Calculated properties

FePt3Mg2 (#123) / PBEsol+DMFT / largest paramagnetic-state d-shell local moment at long times 2.829 Bohr magnetons / largest instantaneous d-electron local moment 2.943 Bohr magnetons